First-principles data

## BaAu$_{2}$SiSe$_{3}$S (P1), at a temperature of 300 K
r2SCAN+rVV10 results
lattice thermal conductivity along the a axis: 1.6 W/m·K
lattice contribution to the b-axis thermal conductivity: 0.92 W/m·K
lattice thermal conductivity κ$_{l}$ in the c direction: 0.97 W/m·K

## ZnMoTeO$_{6}$ (P2$_{1}$2$_{1}$2)
r2SCAN and r2SCAN+rVV10 results
static dielectric constant ε$_{0}$: 16

## Gd$_{2}$Si$_{2}$O$_{7}$ (P2$_{1}$/c), at a temperature of 300 K
r2SCAN results
median mean free path of heat-carrying phonons: 37 nm
median group speed of heat-conducting phonon modes: 2.8 km/s
thermal-conductivity-weighted median phonon lifetime: 12 ps

## ilmenite-type ZnSnO$_{3}$, Sn 3d5/2 XPS peak
HSE06 results
binding energy relative to the valence band maximum: 480.86 eV

## La$_{4}$Te$_{3}$S$_{4}$ (C2/m), mobile electrons
r2SCAN with spin–orbit coupling results
peak thermoelectric power factor per relaxation time at 300 K: 37 ×10¹⁰ W/(m K² s)
peak thermoelectric power factor per relaxation time at 600 K: 53 ×10¹⁰ W/(m K² s)
peak thermoelectric power factor per relaxation time at 900 K: 59 ×10¹⁰ W/(m K² s)

## Ba$_{2}$La$_{2}$NiTe$_{2}$O$_{12}$ (R$\bar{3}$)
r2SCAN+U results
rms atomic displacement of barium per Cartesian direction at 0 K: 0.037 angstrom
rms atomic displacement of lanthanum per Cartesian direction at 0 K: 0.033 angstrom
rms atomic displacement of nickel per Cartesian direction at 0 K: 0.039 angstrom
rms atomic displacement of tellurium per Cartesian direction at 0 K: 0.028 angstrom
rms atomic displacement of oxygen per Cartesian direction at 0 K: 0.058 angstrom

## SrGa$_{2}$Te$_{2}$Se$_{2}$ (Cccm), at a temperature of 300 K
r2SCAN+rVV10 results
median v$_{g}$ (heat carriers, highest-κ direction): 1.5 km/s
median relaxation time of heat-carrying phonons along the highest-κ direction: 11 ps

## Mg$_{2}$NiTa$_{2}$O$_{8}$ (C2/c), at a temperature of 600 K
r2SCAN+U results
cubic-to-harmonic force ratio in percent at classical thermal displacements: 21
percentage contribution of four-phonon processes to the scattering of heat-carrying phonons: 9
percentage of lattice thermal conductivity from wave-like tunnelling: 26

## AlSb
r2SCAN+rVV10 and r2SCAN results
largest squared electromechanical coupling factor for thickness-shear vibration: 0.2 %
largest effective e$_{31}$ of a substrate-clamped film: 0.09 C/m2
largest piezoelectric energy harvesting (PEH) figure of merit: 0.1 GPa

## BaBPO$_{5}$ (P3$_{1}$21), at a temperature of 600 K
r2SCAN results
lattice thermal conductivity along the a axis within a single 100 nm grain: 0.85 W/m·K
κ$_{L}$ along b in a single 100 nm grain: 0.85 W/m·K
κ$_{L}$ along c in a single 100 nm grain: 2.8 W/m·K

## Ca$_{2}$Ir$_{2}$Cu (Immm)
PBEsol with spin–orbit coupling results
unscreened plasma energy ħω_pl: 4.1 eV
rms Fermi velocity √⟨v_F²⟩: 0.55 ×10⁶ m/s
total DOS at the Fermi level (both spins): 0.42 per eV per atom
electron–phonon coupling constant λ: 0.27
electron-phonon coupling parameter for transport: 0.25
median phonon energy weighted by α_tr²F(ω)/ω: 12 meV

## Sc$_{2}$Se$_{3}$ (Fddd), Sc 2p3/2 XPS peak
HSE06 results
binding energy relative to the valence band maximum: 399.44 eV